GeW6 in P4/mmm, no. 123 was studied in r2SCAN, where its formation energy equals 0.19 eV per atom. I4KP3 in P-1, no. 2 was studied in r2SCAN+rVV10, where its formation energy equals -0.41 eV per atom. Within r2SCAN, AgBaTa in P6_3/mmc, no. 194 is found to have a formation energy of 0.93 eV per atom. BiFFeMoO6Pb in Cc, no. 9 was studied in r2SCAN+rVV10, where its formation energy equals -1.70 eV per atom. Within r2SCAN, La2VCo16 in R3m is found to have a formation energy of 0.01 eV per atom. SrCoSb2S5 in P21/c was studied in r2SCAN, where its formation energy equals -0.81 eV per atom. Within r2SCAN+rVV10, HfNiS3 in R-3, no. 148 is found to have a formation energy of -1.22 eV per atom. Within r2SCAN, K3Ni3GeTa3O17 in P3m1 is found to have a formation energy of -2.09 eV per atom.